DFT results

Calculations on the band of the bend of OH bonded to Si (the 3rd highest in wavenumber of 3 such; 3 modes per cell) at the reacting site after the step O-H* + Si(nPr)(OMe)3 → O-Si(nPr)(OMe)2* + MeOH on OH-terminated α-cristobalite SiO2(101) with 4.9 single Si-OH groups per nm² (A_cell = 1.6 nm²) with DFT (PBEsol) (remark: not checked against measurements; the product may have lower forms; rough, from few k-points) yield an IR band intensity per simulation cell (sum over both field directions parallel to the surface) of 84 km/mol.
With DFT (PBEsol), we obtain for the band of the Si-N stretch of NH2 bonded to Si (mixed with the motion of the slab's own bonds; one mode per cell) at the reacting site after the step N-H* + MoO2Cl2 → N-MoO2Cl* + HCl on (2×1)-reconstructed Si(100) surface with each dimer capped by one NH2 and one H and all NH2 on the same side of the row (A_cell = 1.2 nm²) (remark: not checked against measurements; the product may have lower forms) an IIR per cell (E ⊥ surface) of 2.7 km/mol.